Calculated properties

Li on Ti's site in RuTi [Pm-3m] was studied in r2SCAN, where its Bader charge on Li equals 0.84 e, its μ(Li) equals 0 μ_B, its trace of the relaxation volume tensor equals -3.4 Å3, its shortest lithium-ruthenium distance equals 2.69 Å and its shortest lithium-titanium distance equals 2.99 Å. A hydroxyl's O at interstitial H (charge -1; with two electrons trapped on metals) in amorphous In-Ga-Zn oxide (In:Ga:Zn = 3:1:1) was studied in LAK on r2SCAN geometries (remark: such values missed their lab check; a learned potential made the glass; most sites may ionize in a larger cell; some sites aren't minima in HSE06; most sites include a lasting rearrangement of the glass; most sites are probably less stable than at charge +1), where its 33-site mean of the magnitude of C_Q = eQV_zz/h for O-17 equals 5.69 MHz, its smallest absolute ¹⁷O quadrupole coupling constant C_Q among 33 sites equals 2.98 MHz, its maximum absolute nuclear quadrupole coupling constant C_Q of oxygen-17 among 33 sites equals 7.18 MHz, its variability (1 SD) in the magnitude of the ¹⁷O QCC (C_Q) across 33 sites equals 1.16 MHz, its average absolute quadrupolar coupling constant C_Q of O-17, 9 sites bonded to 2 In equals 6.05 MHz and its ¹⁷O NMR quadrupolar coupling magnitude abs(C_Q), averaged over the 10 sites with 2 O–In and 1 O–Zn bonds each equals 5.60 MHz. Within r2SCAN+rVV10, the reaction Si-H + HBr → Si-Br + H2 of one molecule with one Si-H bond in amorphous Si:H at 10 at.% H concentration (cell composition H12Si108) (at one 1.49 Å bond picked for a low transition state, with the attacked Si bonded to H at 1.49, Si at 2.32, Si at 2.32 and Si at 2.35 Å, and the leaving H to 1 Si, at the transition state) (remark: a learned potential made the glass; other bonds change too; the highest of 3 saddles; a higher saddle may lie on the way) is found to have a Bader charge on Si at the site of attack of -0.02 e, a Bader charge on the leaving H atom of -0.47 e, a q_Bader(Br of the molecule) of -0.45 e and a q_Bader(transferred H) of 0.25 e. A Ga atom (bonded to 5 O; to 4 O without the defect; 3.68 Å from the defect) at interstitial H (charge -1; as H on metal; nearest metals Ga at 1.6 Å, Ga at 2.0 Å, Ga at 2.5 Å, Ga at 3.1 Å and Zn at 3.4 Å) in amorphous ternary oxide containing gallium and zinc in a mole ratio of 2 to 1 was studied in HSE06 on r2SCAN geometries (remark: such values missed their lab check; a learned potential made the glass; usually not the lowest form at this charge), where its ⁷¹Ga QCC (C_Q) equals 14.7 MHz. P on N's site next to interstitial Be in wurtzite GaN [P63mc] (charge +2, Cs symmetry, local vibrational mode: the 2nd highest of 6) was studied in PBEsol at r2SCAN's lattice (remark: may lie within the host's longitudinal optical band), where its harmonic vibrational wavenumber equals 760 1/cm. A C atom (in CH3; bonded to 3 H, and to Si of the surface; one of 2 alike) of reacted AlMe3 (split into CH3Al (on N) and 2 × CH3 (on Si)) on pristine (10-10) facet of β-phase Si3N4 (adsorbate coverage of 0.76 per nm²) was studied in PBEsol ΔSCF on r2SCAN+rVV10 geometries (remark: its lab check passed, but had no case like this; other products may be lower), where its C 1s BE (vs. E_vac of the adsorbate-free surface, one-point calibration to experiment) equals 290.17 eV. Within PBEsol on r2SCAN geometries, the recoil ejection of O from the surface of fluorinated bixbyite Y2O3(111), with 3.1 bridging F per nm² (kick along the outward normal to the O atom, which has 4 O-Y bonds to the surface and lies 1.78 Å below the highest atom, 1.94 nm² cell at 0 K) (remark: not checked against measurements) is found to have a vertical dissociation energy for removing a neutral oxygen atom at fixed geometry of 10.08 eV. Within r2SCAN with semicore states, an O atom (bonded to 1 In, 1 Ga and 1 Zn at 1.82 to 2.14 Å) in amorphous In-Ga-Zn oxide (In:Ga:Zn = 1:2:1) (defect-free, quenched sample 5) (remark: such values missed their lab check; a learned potential made the glass) is found to have a ¹⁷O NMR quadrupolar coupling parameter C_Q of 4.75 MHz. Within harmonic transition-state theory on r2SCAN+rVV10//rev-vdW-DF2, the reaction O2* → 2 O* on Rh(100) (remark: the same calculation in rev-vdW-DF2 missed its lab check on barriers; it probably has a faster way to split; the saddle is mainly another motion than the bond's breaking) is found to have a 200 °C forward rate constant, log10(k/s⁻¹) of 12.1, a 300 °C forward rate constant, log10(k/s⁻¹) of 12.2, a 400 °C forward rate constant, log10(k/s⁻¹) of 12.2, a base-10 logarithm of the per-site reverse rate constant in s⁻¹ at 300 °C and unit coverages of -12.4 and a log10 of the reactive sticking coefficient at 300 °C of 0.0. Within PBEsol + non-self-consistent spin-orbit coupling on rescaled r2SCAN geometries, a free-standing (100) slab, 0.67 nm thick, of NbP [I41md] (thickness: 4 atomic layers, adsorbate: F (ordered, top side only), coverage: 2.6 atoms/nm²) is found to have a DOS at E_F per conductor atom of 0.548 states/(eV atom). migration of Al atoms along the symmetric Σ7 [-111] tilt grain boundary on the (321) plane in fcc Ir was studied in RPBE (remark: the same calculation in r2SCAN missed its lab check), where its energy of the segregated solute minus that at its most stable site in bulk Ir equals -0.12 eV. Within HSE06-D3//r2SCAN+rVV10, acetic acid adsorbed on bare Si(111), with adatoms and rest atoms (2×2) (intact molecule, surface coverage 0.65 nm^-2) (remark: the same calculation in r2SCAN+rVV10 missed its lab check; at best metastable, as a reacted form is lower in r2SCAN+rVV10; a bond of the surface opens) is found to have an E_slab+ads − E_slab − E_ads,free of -1.10 eV. Within PBEsol on HSE06 geometries, Si on C's site next to a vacancy of C in C [Fd-3m] (charge -1, spin 1/2, about C2h symmetry, nucleus: C with 4 C at 1.53 to 1.55 Å, 2.46 Å from the atom with the most spin, mean of 4 alike) is found to have a ¹³C isotropic hyperfine parameter a_iso of 6.52 MHz, an anisotropic ¹³C HFC A_aniso (A∥ = A_iso + 2A_aniso) of 1.97 MHz and a ∫(ρ↑ − ρ↓) dV over the atom's Voronoi cell of 0.013 electrons. Within LAK on r2SCAN geometries, an H on metal at an O vacancy holding two H (charge 0) in amorphous ternary oxide containing gallium and zinc in a mole ratio of 5 to 1 (remark: such values missed their lab check, which had only other elements; a learned potential made the glass; some sites include a lasting rearrangement of the glass) is found to have an average of abs(C_Q) for hydrogen-2 over the 4 sites where it is bound to 1 Ga and 1 Zn of 0.079 MHz. F occupying the oxygen site in amorphous 1:3:6 In-Ga-Zn oxide (on O site, pre-defect bond distances to Ga/Zn/In = 1.83/2.04/2.13 Å) was studied in r2SCAN (remark: a learned potential made the glass; not checked against measurements; one site in one model), where its Fermi level, counted upwards from the conduction band minimum, at which the ion takes two electrons and parts into a neutral O vacancy and a distant ion (charge +1) equals 0.26 eV. Within DD-r2SCAN, a Ti substitutional on B in cubic BAs [F-43m] (spin state with total moment 1 μB for defect charge 0 and 2 μB for defect charge -1) is found to have a transition level ε(-1/0) measured from the VBM of 1.32 eV and a transition level ε(-1/0) measured down from the CBM of 0.56 eV.